Calculated properties

Within PBE, Ti7Nb2 in P-6m2 (+1.6% uniaxial strain along [0001], other dimensions held) is found to have an average nearest-neighbor distance of 2.727 Å, a min. Ti–1NN distance of 2.676 Å and a longest Ti bond length in the first coordination shell of 3.040 Å. Within HSE06, rhombohedral ordered MnPS1.5Se1.5 in R3 (+1% biaxial strain in the (0001) plane, other dimensions held) is found to have a calculated electronic band gap of 2.63 eV. Within rVV10, In4GaAlP6 in Cm (+3% uniaxial strain along [100], other dimensions held) is found to have a harmonic average of the effective mass of holes over crystal directions of 0.145 m0. tetragonal LiBiO2 in P4mm was studied in rev-vdW-DF2, where its formation energy equals -1.58 eV atom⁻¹. Within rev-vdW-DF2, trigonal AlBNP in P3m1 is found to have an atomic volume of 13.2 Å3/atom. Within r2SCAN, Co5Pt2SiGe3 in P-6m2 (at 6 GPa) is found to have an average DOS within approximately ±0.4 eV of the Fermi level of 0.508 states/eV per atom, a spin polarization ratio near the Fermi energy of -34.94 % and a maximum site-projected spin moment of 1.795 Bohr magnetons. Within LDA, VNbO4 in Cmmm (remark: doubtful: it includes the strain energy of another functional's geometry) is found to have a formation energy of -2.83 eV atom⁻¹. Within rSCAN, MoNiCuAl in Pmmm (+1% biaxial strain in the (001) plane) is found to have a calculated electronic band gap of 0.00 eV.